DFT results

When Cs2SrCaH6 in Fm-3m is calculated with PET-MAD-S 1.6 (machine-learned potential), the aggregate compressional wave velocity V_P is 3.816 km s⁻¹, the speed of sound (shear waves, polycrystal) is 2.431 km s⁻¹ and the θ_D from the mean sound velocity is 287.7 K.
When Al2Ga2GeO8 in C2/m is calculated with DFT (PBEsol), the aggregate compressional wave velocity V_P is 7.744 km s⁻¹, the speed of sound (shear waves, polycrystal) is 4.192 km s⁻¹ and the θ_D from the mean sound velocity is 635.0 K.
When TaNbN2 in Amm2 is calculated with DFT (PBEsol), the aggregate compressional wave velocity V_P is 7.344 km s⁻¹, the speed of sound (shear waves, polycrystal) is 4.294 km s⁻¹ and the θ_D from the mean sound velocity is 648.7 K.
When MgZnK2F6 in Fm-3m is calculated with PET-MAD-S 1.6 (machine-learned potential), the aggregate compressional wave velocity V_P is 6.264 km s⁻¹, the speed of sound (shear waves, polycrystal) is 3.538 km s⁻¹ and the θ_D from the mean sound velocity is 499.7 K.
When K3Sc3SeS2Te3 in Cm is calculated with DFT (PBEsol), the aggregate compressional wave velocity V_P is 4.302 km s⁻¹, the speed of sound (shear waves, polycrystal) is 2.507 km s⁻¹ and the θ_D from the mean sound velocity is 275.9 K.
When Y4C3 in I-43d is calculated with SevenNet-l3i5 (machine-learned potential), the aggregate compressional wave velocity V_P is 5.205 km s⁻¹, the speed of sound (shear waves, polycrystal) is 2.541 km s⁻¹ and the θ_D from the mean sound velocity is 329.3 K.
We ran DFT (PBEsol) on W2Ni6MgZn3 in I4mm and found that its aggregate compressional wave velocity V_P is 5.292 km s⁻¹, its speed of sound (shear waves, polycrystal) is 2.873 km s⁻¹ and its θ_D from the mean sound velocity is 413.9 K.
When half-Heusler ZrPdGe is calculated with PET-OMAD-S (machine-learned potential), the aggregate compressional wave velocity V_P is 4.875 km s⁻¹, the speed of sound (shear waves, polycrystal) is 2.378 km s⁻¹ and the θ_D from the mean sound velocity is 298.9 K.
We ran DFT (PBEsol) on RbCrTeS in Cm and found that its aggregate compressional wave velocity V_P is 3.838 km s⁻¹, its speed of sound (shear waves, polycrystal) is 2.097 km s⁻¹ and its θ_D from the mean sound velocity is 236.9 K.
When Cs3NaS in Pm-3m is calculated with PET-MAD-S 1.6 (machine-learned potential), the aggregate compressional wave velocity V_P is 2.323 km s⁻¹, the speed of sound (shear waves, polycrystal) is 1.237 km s⁻¹ and the θ_D from the mean sound velocity is 102.8 K.
We ran DFT (PBEsol) on Sc2TiCu3 in Cmmm and found that its aggregate compressional wave velocity V_P is 5.140 km s⁻¹, its speed of sound (shear waves, polycrystal) is 2.379 km s⁻¹ and its θ_D from the mean sound velocity is 318.8 K.
We ran DFT (PBEsol) on FePd3 in I4/mmm and found that its aggregate compressional wave velocity V_P is 5.165 km s⁻¹, its speed of sound (shear waves, polycrystal) is 2.566 km s⁻¹ and its θ_D from the mean sound velocity is 355.7 K.
We ran MACE-MPA-0 (machine-learned potential) on ScPtP in F-43m and found that its aggregate compressional wave velocity V_P is 4.846 km s⁻¹, its speed of sound (shear waves, polycrystal) is 2.111 km s⁻¹ and its θ_D from the mean sound velocity is 271.7 K.
We ran DFT (PBEsol) on Ti2Co3Al in Cmmm and found that its aggregate compressional wave velocity V_P is 6.674 km s⁻¹, its speed of sound (shear waves, polycrystal) is 3.597 km s⁻¹ and its θ_D from the mean sound velocity is 517.9 K.
When Ta3VC4 in Pm-3m is calculated with BEEF-vdW, the aggregate compressional wave velocity V_P is 6.905 km s⁻¹, the speed of sound (shear waves, polycrystal) is 4.082 km s⁻¹ and the θ_D from the mean sound velocity is 609.3 K.
We ran DFT (PBEsol) on ScCu4Ga in F-43m and found that its aggregate compressional wave velocity V_P is 5.361 km s⁻¹, its speed of sound (shear waves, polycrystal) is 2.876 km s⁻¹ and its θ_D from the mean sound velocity is 402.7 K.
When Sr3CdS4 in Pm-3m is calculated with SevenNet-l3i5+D3(BJ) (machine-learned potential), the aggregate compressional wave velocity V_P is 4.850 km s⁻¹, the speed of sound (shear waves, polycrystal) is 2.723 km s⁻¹ and the θ_D from the mean sound velocity is 306.9 K.
We ran PET-OMat-S (machine-learned potential) on Nb3Zn in Pm-3n and found that its aggregate compressional wave velocity V_P is 4.660 km s⁻¹, its speed of sound (shear waves, polycrystal) is 1.766 km s⁻¹ and its θ_D from the mean sound velocity is 230.2 K.
When Na2InAlSe3S in P1 is calculated with DFT (PBEsol), the aggregate compressional wave velocity V_P is 3.299 km s⁻¹, the speed of sound (shear waves, polycrystal) is 1.552 km s⁻¹ and the θ_D from the mean sound velocity is 173.8 K.
When Mg2ScWSO5 in P1 is calculated with DFT (PBEsol), the aggregate compressional wave velocity V_P is 6.405 km s⁻¹, the speed of sound (shear waves, polycrystal) is 3.270 km s⁻¹ and the θ_D from the mean sound velocity is 473.3 K.
We ran PET-OMat-S (machine-learned potential) on LaZnCu4 in F-43m and found that its aggregate compressional wave velocity V_P is 4.035 km s⁻¹, its speed of sound (shear waves, polycrystal) is 1.919 km s⁻¹ and its θ_D from the mean sound velocity is 255.3 K.
When Sr3FeCu2O6 in C2/m is calculated with DFT (PBEsol), the aggregate compressional wave velocity V_P is 5.899 km s⁻¹, the speed of sound (shear waves, polycrystal) is 3.257 km s⁻¹ and the θ_D from the mean sound velocity is 459.5 K.
When Zr2InB2 in Cmmm is calculated with DFT (PBEsol), the aggregate compressional wave velocity V_P is 5.659 km s⁻¹, the speed of sound (shear waves, polycrystal) is 3.383 km s⁻¹ and the θ_D from the mean sound velocity is 454.4 K.
When PdAu2In in I-4m2 is calculated with HSE06 hybrid DFT, the aggregate compressional wave velocity V_P is 3.398 km s⁻¹, the speed of sound (shear waves, polycrystal) is 1.269 km s⁻¹ and the θ_D from the mean sound velocity is 165.1 K.